{"compound": "LuYPtAg", "space_group": "F-43m", "method": "r2SCAN", "width of the energy window where the principal components of Re ε differ in sign [eV]": 0.00, "C* value in CIELAB colour space": 27, "color coordinate L*": 69, "red–green coordinate a*": 19, "yellowness (b*)": 19, "lowest plasma energy ħω_p over all polarisations [eV]": 5.46}
{"compound": "LuOsSi", "space_group": "Pnma", "method": "r2SCAN", "width of the energy window where the principal components of Re ε differ in sign [eV]": 0.00, "C* value in CIELAB colour space": 2, "color coordinate L*": 72, "red–green coordinate a*": 1, "yellowness (b*)": 2, "lowest plasma energy ħω_p over all polarisations [eV]": 2.07}
{"compound": "orthorhombic InPdMg", "space_group": "Pnma", "method": "r2SCAN", "width of the energy window where the principal components of Re ε differ in sign [eV]": 0.00, "C* value in CIELAB colour space": 3, "color coordinate L*": 83, "red–green coordinate a*": -1, "yellowness (b*)": 3, "lowest plasma energy ħω_p over all polarisations [eV]": 5.43}
{"compound": "Sc2HfSe4", "space_group": "C2/m", "method": "r2SCAN+rVV10", "width of the energy window where the principal components of Re ε differ in sign [eV]": 0.00, "C* value in CIELAB colour space": 14, "color coordinate L*": 51, "red–green coordinate a*": 7, "yellowness (b*)": -13, "solar absorptance αs (flat surface) [%]": 64}
{"compound": "hexagonal GST", "method": "r2SCAN+D4", "width of the energy window where the principal components of Re ε differ in sign [eV]": 0.00, "C* value in CIELAB colour space": 1, "color coordinate L*": 87, "red–green coordinate a*": -1, "yellowness (b*)": -1, "plasmonic figure of merit −ε′/ε″ at 633 nm": 0.00}
{"compound": "CaPdSn", "space_group": "Pnma", "method": "r2SCAN", "width of the energy window where the principal components of Re ε differ in sign [eV]": 0.00, "C* value in CIELAB colour space": 8, "color coordinate L*": 72, "red–green coordinate a*": 7, "yellowness (b*)": -5, "lowest plasma energy ħω_p over all polarisations [eV]": 3.24}
{"compound": "In4Sn", "space_group": "P3m1", "method": "r2SCAN+rVV10", "width of the energy window where the principal components of Re ε differ in sign [eV]": 0.00, "C* value in CIELAB colour space": 0.00, "color coordinate L*": 96, "red–green coordinate a*": 0.00, "yellowness (b*)": 0.00, "lowest plasma energy ħω_p over all polarisations [eV]": 8.79}
{"compound": "Lu2HfSe4", "space_group": "Cmmm", "method": "r2SCAN+rVV10", "width of the energy window where the principal components of Re ε differ in sign [eV]": 0.19, "C* value in CIELAB colour space": 18, "color coordinate L*": 48, "red–green coordinate a*": 10, "yellowness (b*)": -16, "lowest plasma energy ħω_p over all polarisations [eV]": 3.67}
{"compound": "hexagonal TaSnSe2", "space_group": "P-6m2", "method": "r2SCAN+rVV10", "width of the energy window where the principal components of Re ε differ in sign [eV]": 0.22, "C* value in CIELAB colour space": 10, "color coordinate L*": 71, "red–green coordinate a*": 6, "yellowness (b*)": 7, "lowest plasma energy ħω_p over all polarisations [eV]": 2.26}
{"compound": "tetragonal InMg2Y2", "space_group": "I4/mmm", "method": "r2SCAN", "width of the energy window where the principal components of Re ε differ in sign [eV]": 0.00, "color coordinate L*": 81, "lowest plasma energy ħω_p over all polarisations [eV]": 2.92}
{"compound": "Li2PtGa2", "space_group": "R-3m", "method": "r2SCAN", "width of the energy window where the principal components of Re ε differ in sign [eV]": 0.00, "C* value in CIELAB colour space": 14, "color coordinate L*": 82, "red–green coordinate a*": -2, "yellowness (b*)": 14, "lowest plasma energy ħω_p over all polarisations [eV]": 5.61}
{"compound": "rhombohedral Pt2MgLiSb2", "space_group": "R3m", "method": "r2SCAN", "width of the energy window where the principal components of Re ε differ in sign [eV]": 0.00, "C* value in CIELAB colour space": 57, "color coordinate L*": 84, "red–green coordinate a*": 1, "yellowness (b*)": 57, "lowest plasma energy ħω_p over all polarisations [eV]": 6.46}
{"compound": "jacutingaite-type Pd2HgSe3", "method": "r2SCAN+rVV10", "width of the energy window where the principal components of Re ε differ in sign [eV]": 0.00, "C* value in CIELAB colour space": 3, "color coordinate L*": 80, "red–green coordinate a*": 2, "yellowness (b*)": -3, "lowest plasma energy ħω_p over all polarisations [eV]": 1.44}
{"compound": "cubic GaBa", "space_group": "Pm-3m", "method": "r2SCAN", "width of the energy window where the principal components of Re ε differ in sign [eV]": 0.00, "C* value in CIELAB colour space": 7, "color coordinate L*": 86, "red–green coordinate a*": -7, "yellowness (b*)": 0.00, "solar absorptance αs (flat surface) [%]": 37}
{"compound": "hexagonal Sn6Rh4Ba", "space_group": "P-6m2", "method": "r2SCAN", "width of the energy window where the principal components of Re ε differ in sign [eV]": 0.00, "C* value in CIELAB colour space": 3, "color coordinate L*": 74, "red–green coordinate a*": 2, "yellowness (b*)": 2, "lowest plasma energy ħω_p over all polarisations [eV]": 2.43}
{"compound": "BaSn2", "space_group": "P-3m1", "method": "r2SCAN+rVV10", "width of the energy window where the principal components of Re ε differ in sign [eV]": 0.00, "C* value in CIELAB colour space": 1, "color coordinate L*": 75, "red–green coordinate a*": 0.00, "yellowness (b*)": -1, "solar absorptance αs (flat surface) [%]": 53}